First-principles data

Calculations on cleavage along a (111) plane doped with S at Cu sites in cubic Cu (#225) (S areal density 9.04 nm⁻², i.e. 1 per 2 in-plane primitive cells, uncharged cell, interlayer spacing 2.06 Å at the cut) with DFT-r2SCAN (remark: not checked against measurements) yield a change in the rigid work of separation per S atom (from the pure crystal's) of -1.28 eV, a peak traction (in rigid separation) of 9.14 GPa and a relative change in the peak traction (from the pure crystal's) of -58.9 %.